Simulation summary

hexagonal Hf₂TlN [P6₃/mmc]; DFT (r2SCAN); B0 152 GPa
triclinic CaGe₂O₅; DFT (r2SCAN); B0 135 GPa
Gd2Hf2O7 [Fd-3m]; r²SCAN+rVV10; B0 186 GPa
triclinic Rh₇VSe₃₆Cl₂₄ [P1]; r²SCAN+rVV10; B0 17 GPa
tetragonal BiSnO₂Cl [I4mm]; r²SCAN+rVV10; B0 49 GPa
monoclinic La₄MgMo₂O₁₂ [C2/m]; r²SCAN+U; B0 121 GPa
orthorhombic CaMg₃O₄ [Cmmm]; DFT (r2SCAN); B0 149 GPa
orthorhombic AuAl₁₆Ti₇O₄₀ [Fmm2]; DFT (r2SCAN); B0 201 GPa
Ca3AuN [Pm-3m]; DFT (r2SCAN); B0 60 GPa
tetragonal SrMg₂In₂ [I4/mmm]; r²SCAN+rVV10; B0 40 GPa
CaGa4O7 [C2/c]; DFT (r2SCAN); B0 114 GPa
orthorhombic Sc₃TiN₄ [Cmmm]; DFT (r2SCAN); B0 234 GPa
orthorhombic MgSb₂ [Immm]; r²SCAN+rVV10; B0 57 GPa
monoclinic Ta₅Nb₂W₅ [C2/m]; DFT (r2SCAN); B0 242 GPa
tetragonal SrAu₂Ge₂ [I4/mmm]; DFT (r2SCAN); B0 79 GPa
Ca3Pd2 [R-3]; DFT (PBEsol); B0 43 GPa
rhombohedral Ba₇Sn(BO₃)₆ [R3̄]; DFT (r2SCAN); B0 69 GPa
tetragonal ordered Hf₀.₅Zr₀.₅N [P4/mmm]; DFT (r2SCAN); B0 273 GPa
suzukiite (BaVSi₂O₇); r²SCAN+U; B0 101 GPa
tetragonal VPt₈ [I4/mmm]; DFT (r2SCAN); B0 267 GPa
RuPt8 [I4/mmm]; DFT (r2SCAN); B0 258 GPa
trigonal Li₁₈AuTa₁₇O₃₆ [P3m1]; DFT (r2SCAN); B0 162 GPa
monoclinic Zr₅As₂Te₄ [C2/m]; r²SCAN+D4; B0 77 GPa
hexagonal LiGdZn₂Ge₂ [P6₃/mmc]; DFT (r2SCAN); B0 74 GPa